crystal & space group & system & functional & remark & result \\
\hline
MoN2 & P63/mmc & - & r2SCAN+rVV10 & - & magnetic moment 0.00 μB per atom \\
CuMgMnPtSe$_4$ & R3m, #160 & - & r2SCAN+rVV10 & - & density 6.89 g/cm³; energy above competing phases 72 meV/atom; cohesive energy 3.99 eV/atom; states at Fermi level 0.26 per eV per atom \\
(111)-oriented Mn$_4$CuAl$_4$Ge surface & P4/m, #83 & - & r2SCAN & - & surface energy 1.55 J/m² \\
TlCuFe₂Se₂S₂ & P2 & - & r2SCAN & - & largest atomic moment 3.34 μB; magnetisation 0.00 T; lead of parallel spins over the best other order -435 meV per magnetic atom \\
AlVO$_4$ (aluminum orthovanadate) & P3$_1$21, #152 & (01$\bar{1}$2)-oriented surface & r2SCAN & - & ionization energy 8.21 eV \\
FeGeF7 & C2221 & - & r2SCAN+U+rVV10 & - & volume 11.6 Å³ per atom \\
WBi3 & P3m1 & - & r2SCAN+rVV10 & - & formation energy 0.05 eV per atom \\
ZnFeO2 & Pmc21 & - & spin-polarised G₀W₀@HSE06 & - & margin from the conduction edge up to the lowest empty d level by G0W0 from HSE06 2.99 eV \\
MnFe$_6$H & I4/mmm, #139 & - & r2SCAN & - & formation energy 0.03 eV per atom \\
Fe$_3$Ga$_2$ & I4/mmm, #139 & - & r2SCAN & - & density 8.05 g/cm³; energy above competing phases 67 meV/atom; cohesive energy 3.99 eV/atom; states at Fermi level 0.47 per eV per atom \\
Na$_4$Li$_2$ZrTi$_3$Te$_9$ & P3m1, #156 & - & r2SCAN & - & density 4.87 g/cm³; energy above competing phases 60 meV/atom; cohesive energy 3.50 eV/atom; states at Fermi level 0.39 per eV per atom \\
(100)-oriented Zn$_2$Co$_3$IrS$_8$ surface & P$\bar{4}$3m, #215 & nonmagnetic calculation & r2SCAN & may be polar & surface energy 1.04 J/m² \\
Ni$_2$SiTe$_4$ & I4/mmm, #139 & - & r2SCAN+rVV10 & - & formation energy -0.03 eV per atom \\
Cu$_3$RuO$_5$ & P2$_1$/c, #14 & - & r2SCAN & - & magnetic moment 0.00 μB per atom \\
Co$_8$Si & I4/mmm, #139 & - & r2SCAN & - & bulk modulus 202 GPa \\
Hf2TiVAs2 & P-4m2 & - & r2SCAN & - & density 10.06 g/cm³; energy above competing phases 1 meV/atom; cohesive energy 5.58 eV/atom; states at Fermi level 0.47 per eV per atom \\